Compound, Space group, System, Theory, Remark, Result, measured
PdTl2F6, "Fm-3m, cubic", -2.25% uniaxial strain along [110], PET-MAD-S 1.6 (machine-learned potential), -, average volume per atom 17 A^3/atom, -
MoN2, "P6_3/mmc, hexagonal", +0.8% uniaxial strain along [1-100], LDA, -, average volume per atom 9 A^3/atom, -
Hf2TiS3Se2Te, Cm, -, r²SCAN+D3(BJ), -, "electronic density of states near the Fermi level (within about 0.4 eV) 0.280 states/eV per atom; Γ-point frequency of the computational cell's topmost phonon branch 336.0 cm-1; E_mix (ref. Hf3S3Se2Te and Ti3S3Se2Te, both Cm) 28.44 meV per atom", -
TiTe2, "I4/mmm, tetragonal", -, rVV10, -, heat of formation -0.1 eV atom⁻¹, TiTe2 (P-3m1): formation enthalpy -50.9 kcal/mol
IrNiGe4, "P4/mmm, tetragonal", -, optB88-vdW, -, electronic density of states near the Fermi level (within about 0.2 eV) 0.361 states/eV per atom, -
NbN2F4, "P-1, triclinic", -, PBEsol, -, electronic density of states near the Fermi level (within about 0.2 eV) 0.557 states/eV per atom, -
Ag3SbTe4, "C2/m, monoclinic", -, MACE-MPA-0 (machine-learned potential), -, average volume per atom 27 A^3/atom, -
V2In, "I4/mmm, tetragonal", -1.5% uniaxial strain along [001], HISS, -, calculated energy band gap 0.0 eV, -
CdSn4SeTe4, "I4mm, tetragonal", -, HSE06, -, calculated energy band gap 0.0 eV, -
SrC2, "C2/m, monoclinic", on the lattice of CaC2, HSE06, -, calculated lowest direct bandgap 3.385 eV, -
ordered Nb0.2Ta0.8, "I4/mmm, tetragonal", -, PBEsol, -, "elastic stiffness constant C33 282.2 GPa; elastic stiffness constant C44 61.22 GPa; Drude plasma energy ħω_p averaged over directions 8.431 eV; ωp (basal plane) 8.658 eV; ħω_p,c 7.957 eV; product of resistivity and electron mean free path, averaged over directions 4.465 10⁻¹⁶ Ω m²", -
Sr2Zn2Al, "Immm, orthorhombic", -, MS-B86bl, -, electronic density of states near the Fermi level (within about 0.2 eV) 0.574 states/eV per atom, -
KRb2CuO2, "I4/mmm, tetragonal", -, SOGGA, -, K0 31 GPa, -
Cs3Ga3SbAs2H3, "R3, rhombohedral", -, PBE0-1/3, -, average volume per atom 26 A^3/atom, -
PbGe3, Cmcm, -, revTPSS, doubtful: it includes the strain energy of another functional's geometry, heat of formation 0.2 eV atom⁻¹, -
CsCu3SSe, P3m1, -, HSE06, -, calculated energy band gap 2.8 eV, -